DFT results

Task: estimate the PBE0-D3(BJ)/SMD//B3LYP-D4 result for rupture of the Ge–Si bond of GeH$_2$(SiH$_3$)-SiH$_3$ (a molecular model of SiGe) on water attack assisted by 1,2-diaminoethane in aqueous medium (3 further explicit waters, etchant at 1 mol/L, direct path with no adduct) (remark: this method missed its lab check; rough, as its top isn't a saddle; ωB97M-V's barriers for Ge and SiGe are far above those from measured etch rates).
Answer: Gibbs free energy of activation ΔG‡ at 25 °C for the greatest climb from the reactants or any previously reached minimum 141.5 kJ/mol and decadic logarithm of the Eyring–Polanyi rate per bond in s⁻¹ at 25 °C with etchant at 1 mol dm⁻³ -12.0

Q: What does r2SCAN-D4//ωB97X-D3(BJ) give for gaseous C2F4 (name: tetrafluoroethylene) (remark: not checked against measurements; the ion is at best metastable)?
A: The negative-ion vertical detachment energy is 1.69 eV.